cubic W (Im-3m), O(i) defect, 108-site supercell
functional: r2SCAN
remark: not checked against measurements
site preference energy (by which it's more stable than O off-centre on a vacant W site, with any replaced atom going to the bulk): 0.27 eV